Calculated properties

regular Si-O bond near the interface of SiO₂-covered Si₀.₇₅Ge₀.₂₅(001) strained to the Si lattice constant, 0.6 Å into the Si0.75Ge0.25 from interface 1, total charge 0, reaction: Si-O + NH3 → Si-NH2 + H-O by HSE (remark: one path at one site in one model; the bonds that change differ from those named; not checked against measurements) => initial-state energy on the reaction path, measured from the bare neutral site and isolated NH₃ 0.57 eV, transition-state energy relative to the isolated neutral site and gas-phase NH₃ 2.33 eV, final-state energy relative to the isolated neutral site and gas-phase NH₃ 2.09 eV